First-principles data

Q: What does HISS give for a substitutional fluorine impurity (F_O) in an amorphous oxide of Ga and Zn in the atomic ratio 2:1 (at an O site with original Ga–O bond lengths of 1.89, 1.93 and 1.96 Å) (remark: a learned potential made the glass; not checked against measurements; one site in one model; includes a lasting rearrangement of the glass)?
A: The Fermi level, counted upwards from the conduction band minimum, at which the ion takes two electrons and parts into a neutral O vacancy and a distant ion (charge +1) is 0.23 eV.

Q: What does DFT (PBEsol) give for Zr solute atom in the Σ7 (321)/[-111] symmetric tilt GB in face-centred cubic Rh (areal solute density 1/0.81 nm⁻²) (remark: the same calculation in r2SCAN missed its lab check)?
A: The E_seg,min (from a bulk Rh substitutional site, negative if bound) is -0.46 eV.

Q: What does LAK on r²SCAN geometries give for an In atom (bonded to 6 O; 3.94 Å from the defect) at two interstitial H from a split H2 (charge 0; as one H on metal and a hydroxyl; the metals nearest to either H are In at 1.8 Å, Ga at 2.6 Å, In at 2.7 Å, In at 2.7 Å and In at 2.8 Å) in amorphous In-Ga-O with In:Ga = 2:1 (remark: such values missed their lab check, which had only other elements; a learned potential made the glass)?
A: The C_Q(¹¹⁵In) is 236 MHz.

Q: What does DD-PBE0 on HSE06 geometries give for a substitutional osmium dopant in C in Fd-3m, No. 227 (charge -1, spin 1/2, about C3v symmetry, nucleus: C with 3 C at 1.49 to 1.52 Å and 1 Os at 1.85 Å, 1.85 Å from the atom with the most spin, mean of 3 alike)?
A: The isotropic HFCC for ¹³C is -2.47 MHz, the ¹³C anisotropic hyperfine parameter b (A∥ = a + 2b) is 2.28 MHz and the Voronoi atomic spin population ρ is 0.032 electrons.

Q: What does ωB97X-D3(BJ) give for the gas-phase protolysis RuH2Cl2 + H2 → RuH3Cl + HCl (remark: a species has a lower, rearranged form; a species is a high-lying singlet, not what would really form)?
A: The ΔrS(298 K, 1 bar) is 18.8 J/(mol K) and the ZPE correction to ΔH_rxn is 7.9 kJ mol⁻¹.

Task: estimate the rev-vdW-DF2 result for solid Gd(hmds)(C10H9)2 (C10H9 has SMILES Cc1cc2cccc[c-]2c1) (crystal of discrete molecules packed in P21/c, 4 f.u. in the primitive cell).
Answer: mass density 1.526 g/cm^3 and unique-axis lattice constant 15.322 Å

Q: What does harmonic transition-state theory on RPBE//rev-vdW-DF2 give for F transfer from adsorbed SiF3N(CH3)2 to the Ni/Si-terminated NiSi(010) surface (unit cell with b < a < c) to give SiF2N(CH3)2* and F* (remark: the reactant is unbound in this method, so this means little)?
A: The log₁₀ of the forward rate constant kf (s⁻¹) at 200 °C is 5.5, the log₁₀ of the forward rate constant kf (s⁻¹) at 300 °C is 6.6 and the log₁₀ of the forward rate constant kf (s⁻¹) at 400 °C is 7.3.

Q: What does rev-vdW-DF2 give for SiH2I/NbSi2(10-12) (Si termination, CH3 precoverage 7.8 nm⁻²) (surface cell area 1.53 nm²) (remark: this method missed its lab check on clean surfaces; the surface itself rearranges; an adsorbed state may be short-lived; may include a further rebuilding of the surface)?
A: The formation energy w.r.t. SiH4(g) + HI(g) + H2(g) is -1.00 eV.

Q: What does r²SCAN+rVV10 give for rock-salt ZnO co-doped with 4.17 at.% Na and 4.17 at.% B (cation basis) (stress-free, Zn44Na2B2O48 SQS supercell, one configuration)?
A: The cell volume normalised by the number of cation sites is 19.45 Å3.

Task: estimate the harmonic transition-state theory on r²SCAN+rVV10//rev-vdW-DF2 result for the step HCOOH* → CHOH* + O* on DMPD-precovered Ru(0001) (1.3 DMPD/nm²) (1.59 nm² cell, dmpd: 2,4-dimethylpentadienyl) (remark: the same calculation in rev-vdW-DF2 missed its lab check on clean surfaces' barriers).
Answer: log₁₀ of the forward rate constant kf (s⁻¹) at 200 °C 5.9, log₁₀ of the forward rate constant kf (s⁻¹) at 300 °C 7.0 and log₁₀ of the forward rate constant kf (s⁻¹) at 400 °C 7.8

Task: estimate the DFT (r2SCAN) result for HfO2 (polar orthorhombic, No. 29) doped with Y and V on 6.25% and 6.25% of the cation sites respectively (stress-free, Hf28Y2V2O64 SQS supercell, one configuration) (remark: not checked against measurements).
Answer: Hill-averaged bulk modulus 164 GPa and G_VRH 88 GPa

Task: estimate the HSE06 on r²SCAN geometries result for an O atom (neighbours Ga at 1.89 Å (which has 4 O), Zn at 2.01 Å (4 O), Zn at 2.02 Å (4 O), Zn at 2.20 Å (4 O); 2.74 Å from the defect) at an O vacancy holding two H (charge 0; as two H on metals; the missing O was bonded to 1 In, 1 Ga and 2 Zn; nearest metals In at 2.1 Å, Zn at 2.1 Å, Zn at 2.1 Å, Ga at 2.5 Å and Zn at 3.4 Å) in amorphous multicomponent oxide with In, Ga and Zn cations in a mole ratio of 1:1:2 (remark: such values missed their lab check; a learned potential made the glass).
Answer: ¹⁷O QCC (C_Q) 1.95 MHz and EFG asymmetry parameter η 0.53

Q: What does rev-vdW-DF2 give for an ordered monolayer of the amine C6H7N (R-NH2 → RNH2*, R = phenyl) on bare (100)-oriented ZrN surface (Γ = 4.77 molecules nm⁻², 2/cell) (remark: this kind of calculation missed its lab check; such changes were mostly too negative; its size may be too small, as electrons may leak into the layer)?
A: The work function change upon coating is -0.85 eV.

Task: estimate the r²SCAN+rVV10 result for the reaction Zn(C2H5)2(g) → ZnC2H5* + C2H5* (dissociative adsorption; ZnC2H5 goes to the As atom and C2H5 to the Ga atom) at two top atoms that face each other across a trough (bare Ga and bare As) on clean GaAs(110) (1.35 nm² cell).
Answer: QTAIM (Bader) charge of the reacting Ga atom at the transition state 0.82 e, QTAIM (Bader) charge of the reacting As atom at the transition state -0.75 e, QTAIM (Bader) charge of the reacting Zn atom at the transition state 0.80 e and QTAIM (Bader) charge of the reacting C atom at the transition state -0.51 e

Q: What does rev-vdW-DF2 give for an ordered monolayer of the phosphonic acid C10H6F17O3P (R-PO(OH)2 → RPO3H* + ½ H2, R = 1H,1H,2H,2H-perfluorodecyl) on bare Pt(111) surface (Γ = 3.75 molecules nm⁻², 1/cell) (remark: not checked against measurements)?
A: The average reaction energy per adsorbate (uncoated surface and gas as reference, negative = favourable) is -1.37 eV, the ΔE_rxn per unit area (vs uncoated surface + gas, negative if exothermic) is -5.2 eV/nm² and the work function of the bare surface is 5.99 eV.

Task: estimate the r²SCAN with HSE06 band edges + a polaron self-interaction correction result for substitutional scandium on the magnesium site in MgZn3Se4 in P-43m, No. 215 (chemically ordered alloy) (remark: such peaks were too low in GaN; this method missed its lab check on levels).
Answer: emission peak energy for radiative hole capture in charge state 0 2.14 eV